Simulation summary

Crystal  Space group  Theory  Density of states within about 0.4 eV of the Fermi level [states/eV per atom]  Shear modulus (Hill average) [GPa]  Young's modulus (Hill average) [GPa]  Energy of mixing from La2Zn3Ga2 and La2Cd3Ga2 in the C2/m structure [meV/atom]  Poisson's ratio (Hill average)  Longitudinal speed of sound in a polycrystal [km/s]
Ga2CdZn2La2  C2/m, no. 12  PBEsol  0.594  32.66  84.16  -24.87  0.288  3.895